Simulation summary

BaPb2(BO3)2 [P-3] by hybrid DFT (HSE06) => calculated band gap 4.26 eV
Zr2Co2Al [P4/mbm] by DFT (r2SCAN) => field gradient Vzz (Zr) 6.34 ×10²¹ V/m², field gradient's asymmetry (Zr) 0.18, quadrupole coupling size (Zr) 27.0 MHz, highest NQR line (Zr) 8.04 MHz, field gradient Vzz (Co) 3.51 ×10²¹ V/m², field gradient's asymmetry (Co) 1
Ba2Au3Ga [Fmmm] by DFT (r2SCAN) => field gradient Vzz (Ga) 8.35 ×10²¹ V/m², field gradient's asymmetry (Ga) 0.31, quadrupole coupling size (Ga) 34.5 MHz, highest NQR line (Ga) 17.5 MHz
YAcGeO5 [C2/c] by DFT (r2SCAN) => electrons per atom (filled shells, Y 4d) 1.2, band centre from the valence band top (filled shells, Y 4d) -2.25 eV, electrons per atom (filled shells, Ac 6d) 1.0, band centre from the valence band top (filled shells, Ac 6d) -2.42 eV, electrons per atom (filled shells, Ac 5f) 0.4, band centre from the valence band top (filled shells, Ac 5f) -1.84 eV
Cs2AuBr [P4/mmm] by r²SCAN shifted to the HSE06 gap + SOC => refractive index at long wavelengths 2.10, electronic permittivity 4.40, refractive index at 589 nm 2.26, birefringence at long wavelengths 0.051, birefringence at 589 nm 0.113, Abbe number 7.4
CaIn4Se7 [Pmn2_1] by r²SCAN+rVV10 => bulk over shear modulus 1.85, longitudinal sound speed 2.63 km/s, transverse sound speed 1.47 km/s, mean sound speed 1.64 km/s, Debye temperature 155 K, minimum lattice thermal conductivity 0.31 W/(m K)
VMo2 [C2/m] by DFT (r2SCAN) => field gradient Vzz (V) 0.28 ×10²¹ V/m², field gradient's asymmetry (V) 0.62, quadrupole coupling size (V) 0.351 MHz, highest NQR line (V) 0.072 MHz
Sc2ZnAl3 [P6_3/mmc] by DFT (r2SCAN) => unscreened plasma energy of free electrons 3.89 eV, least unscreened plasma energy over polarisations 3.70 eV, lowest plasmon 14.82 eV, plasmonic quality −ε1/ε2 at 633 nm 0.02, sunlight absorbed by an opaque piece 41 %, daylight through a 10 nm film 21 %
VRh [Cmmm] by DFT (r2SCAN) => mean Bader charge (V) 1.06 e, mean Bader charge (Rh) -1.06 e
BaCu4Al8 [I4/mmm] by DFT (r2SCAN) => absorption of a small sphere in water (400 to 700 nm) 8.7 μm²/μm³, absorption of a small sphere in water (700 to 1350 nm) 3.4 μm²/μm³
RbAuBr2Cl [C2/m] by r²SCAN+rVV10 => calculated band gap 0.36 eV
Cs3VOF5 [I4mm] by r²SCAN+U => mean electron effective mass 7.10 electron masses
BaAcAsTe [R3m] by r²SCAN+rVV10 => hole mass (in the ab plane) 0.66 m_e, hole mass (along c) 0.74 m_e
SrPtWO6 [P312] by hybrid DFT (HSE06) => calculated band gap 3.42 eV
Rb2SiTe3O12 [R-3m] by DFT (r2SCAN) => hole mass (in the ab plane) 6.8 m_e, hole mass (along c) 2.8 m_e
Sc3O2Se2 [C2/m] by DFT (r2SCAN) => mean Bader basin volume (Sc) 10.1 Å³, mean Bader basin volume (O) 14.4 Å³, mean Bader basin volume (Se) 30.4 Å³
K3InV2O8 [P-3m1] by r²SCAN shifted to the HSE06 gap => refractive index at 589 nm (across c) 1.85, refractive index at 589 nm (along c) 1.93
TaNbIr2 [P4/mmm] by DFT (r2SCAN) => plasma frequency 7.19 eV, rms Fermi velocity 6.60 ×10⁵ m/s, resistivity times mean free path 6.63 ×10⁻¹⁶ Ω m², lowest plasma frequency 6.34 eV, highest plasma frequency 7.57 eV, resistivity times mean free path along best axis 5.92 ×10⁻¹⁶ Ω m²
C9H15GdO12 [Cc] by r²SCAN+rVV10 shifted to the HSE06 gap => refractive index at long wavelengths 1.76, electronic permittivity 3.10, refractive index at 589 nm 1.80, birefringence at long wavelengths 0.299, birefringence at 589 nm 0.335, Abbe number 26
Rb3LaEr2Te6 [C2/m] by r²SCAN+rVV10 (remark: 4f levels left out) => energy above hull 6 meV/atom, density 5.52 g/cm³
Ca2MnNi3Ge4 [P-4m2] by DFT (r2SCAN) => resistivity times mean free path along worst axis 36.2 ×10⁻¹⁶ Ω m²
RbBeAsO4 [Pna21] by hybrid DFT (HSE06) => calculated band gap 6.02 eV
ZnPtF5 [C2/c] by DFT (r2SCAN) => electrons per atom (filled shells, Zn 3d) 9.9, band centre from the valence band top (filled shells, Zn 3d) -5.01 eV, electrons per atom (filled shells, Pt 5d) 7.8, band centre from the valence band top (filled shells, Pt 5d) -2.63 eV, electrons per atom (filled shells, F 2p) 5.6, band centre from the valence band top (filled shells, F 2p) -4.72 eV
Ba2Ir2In3Sn [Cm] by DFT (r2SCAN) => unscreened plasma energy of free electrons 3.24 eV, least unscreened plasma energy over polarisations 2.54 eV, lowest plasmon 11.22 eV, plasmonic quality −ε1/ε2 at 633 nm 0.22, sunlight absorbed by an opaque piece 45 %, daylight through a 10 nm film 36 %